Simulation summary

We ran GGA-PBE on YSn3 (space group Pm-3m) and found that its average band velocity magnitude at EF is 7.397 10⁵ m/s. When the CuH2(100) surface (space group P42/mnm) (10.4 Å slab) is calculated with DFT-LDA, the near-Fermi-level density of states (DOS, window half-width ≈ 0.2 eV) is 0.134 states/eV per atom. We ran r²SCAN on LuInTa2O8 (space group P2) and found that its ⟨ε∞⟩ is 4.413 and its mean long-wavelength refractive index is 2.101. We ran PBEsol+D3(BJ) on the KCuS2(100) surface (space group Cmcm) (8.1 Å slab) and found that its ionization potential (IP) is 4.6 eV.